Computed values

According to DFT (r2SCAN), Cu2NiCo (P3m1) has a near-Fermi-level density of states (DOS, window half-width ≈ 0.4 eV) of 0.625 states/eV per atom, a spin polarisation in the vicinity of the Fermi level of -43.73 % and a largest local magnetic moment (spin contribution) of 1.828 μ_B. At the PET-OMat-S (machine-learned potential) level, a neutral Pt vacancy (next to 4 Ga and 8 Pt) in HfPt6Ga (P4/mmm) (32-atom cell, from the pure elements) shows an E_form of 1.26 eV.